First-principles data

Q: What does LAK on r2SCAN geometries give for a Zn atom (bonded to 4 O; 3.17 Å from the defect) at an O vacancy holding two H (charge +2; as one H on metal and a hydroxyl; the missing O was bonded to 1 In, 1 Ga and 2 Zn; nearest metals Ga at 1.9 Å, Zn at 2.1 Å, Zn at 2.5 Å, In at 2.6 Å and Ga at 3.5 Å) in melt-quenched amorphous InGaZnO$_{4}$ (quench rate 3 K/ps) (remark: such values missed their lab check; a learned potential made the glass; includes a lasting rearrangement of the glass)?
A: The ⁶⁷Zn quadrupolar coupling constant C_Q is -32.5 MHz.

Task: estimate the DFT (r2SCAN) result for a Zn atom (bonded to 4 O; 3.49 Å from the defect) at interstitial H (charge -1; as a hydroxyl; nearest metals In at 2.4 Å, Zn at 2.5 Å, Zn at 2.6 Å, Zn at 2.8 Å and Zn at 2.9 Å) in amorphous InZnO_x (In/Zn = 1/3) (remark: such values missed their lab check; a learned potential made the glass; it may ionize in a larger cell; metals trap two of the electrons, and in HSE06 such forms are almost never as stable as charge +1; includes a lasting rearrangement of the glass).
Answer: ⁶⁷Zn quadrupolar coupling constant C_Q 18.6 MHz and EFG tensor asymmetry 0.62

Task: estimate the DFT (r2SCAN) result for a Zn atom (bonded to 5 O; 3.81 Å from the defect) at interstitial H (charge -1; as a hydroxyl; nearest metals Zn at 2.4 Å, Ga at 2.5 Å, Zn at 2.5 Å, Zn at 2.5 Å and Ga at 3.0 Å) in amorphous GaZnO_x (Ga/Zn = 1/2) (remark: such values missed their lab check; a learned potential made the glass; metals trap two of the electrons, and in HSE06 such forms are almost never as stable as charge +1).
Answer: ⁶⁷Zn quadrupolar coupling constant C_Q 13.3 MHz and EFG tensor asymmetry 0.65